First-principles data

| formula | system | method | remark | smaller reactive Hf-O separation at the transition state [Å] | longer reacting Hf-O distance at the transition state [Å] | smaller reactive C-Hf separation at the transition state [Å] | longer reacting C-Hf distance at the transition state [Å] |
|---|---|---|---|---|---|---|---|
| amorphous HfO₂ surface with an OH density of 6.7 nm⁻² | reaction [C2H5O]* + Hf(MeCp)2Me(OMe) → Me* + [C2H5O]Hf(MeCp)2(OMe) (Hf(MeCp)2Me(OMe) = methoxo(methyl)bis(methylcyclopentadienyl)hafnium) at a full inhibitor layer of ethanol (bound by EtOH + OH* → C2H5O* + H2O; 5.9 per nm²), A = 1.19 nm² per cell | r2SCAN+rVV10 | one patch of a glass that a learned potential made | 2.35 | 2.43 | 2.42 | 2.56 |